First-principles data

- CdZn3Te2S2 (space group Amm2): r2SCAN+D3(BJ) hole effective mass (harmonic mean over directions) 0.326 m₀, highest zone-center phonon frequency of the computed cell 284.3 cm^-1
- HgTe (space group P3221), +2% biaxial strain in the (11-20) plane, other dimensions held: DD-r2SCANH calculated minimum direct energy gap 1.725 eV [experiment: unstrained HgTe (zincblende, F-43m): band gap = 0.0 eV (298 K, zero-gap, direct)]
- scheelite-type BaWO4, shear strain of +1.2% between the [110] and [001] directions: PET-OMat-S (machine-learned potential) wavenumber of the lowest-lying optical phonon at the Brillouin zone centre (negative if imaginary) 58.60 cm^-1
- ordered BaZn0.5Cd0.5 (space group #123), at the lattice parameters of Ba2ZnIn: LAK DOS within ~0.2 eV of E_F 0.808 states/eV per atom, ⟨v_F⟩ 5.110 10⁵ m/s
- Ga2Al3PBi4 (space group #160): PBEsol wavenumber of the lowest-lying optical phonon at the Brillouin zone centre (negative if imaginary) 25.04 cm^-1
- MgY4Se7 (space group Cm): MACE-MPA-0 (machine-learned potential) (remark: without LO-TO splitting) ω_max(Γ) 227 cm^-1
- ScAl4N5 (space group I-4m2): HSE06 (remark: doubtful: it includes the strain energy of another functional's geometry) ΔH_f -1.48 eV atom⁻¹
- LiVF6 (space group #12), -2.4% strain applied along the [001] axis: PET-OMAD-S (machine-learned potential) total energy per atom referenced to zero strain 0.666 meV/atom, uniaxial stress (+ tensile, − compressive) -0.660 GPa
- SiGe4C (space group P3m1), at 4.5 GPa: r2SCAN cell volume per atom 17.9 Å3/atom
- NbWAl (space group #42): PBEsol cell volume per atom 16.2 Å3/atom
- Ti2NP (space group #160): MACE-MPA-0 (machine-learned potential) wavenumber of the lowest-lying optical phonon at the Brillouin zone centre (negative if imaginary) 206.5 cm^-1
- K4ZnSb2 (space group #166): vdW-DF-cx cell volume per atom 42.1 Å3/atom